First-principles data

Compound, Symmetry, System, Functional, Remark, Formation energy [eV]
wurtzite InN, P63mc, "neutral Li interstitial, 36-atom cell, N-rich", revPBE+D3(BJ), doubtful: it includes the strain energy of another functional's geometry, -0.22
In2GaAlO6, P-6m2, "neutral O vacancy (next to 3 Al), 30-atom cell, from the pure elements", SevenNet-l3i5 (machine-learned potential), -, 6.33